Simulation summary

* ruthenium metal (space group P6₃/mmc), cleavage through a sheet of interstitial O in the (0001) plane, oxygen sheet concentration 3.95/nm², equivalent to 1 in every 4 primitive planar cells, neutral supercell, split at an interlayer distance of 2.13 Å: PBEsol on rescaled r2SCAN geometries (remark: not checked against measurements) change in relaxed cleavage energy per oxygen atom (energy of segregation from the crystal to the cleaved surface, negative means embrittlement) -4.21 eV, relative change in relaxed W_sep vs. the pure crystal -43.8 %, relaxed W_sep (total for the two surfaces) 3.44 J/m²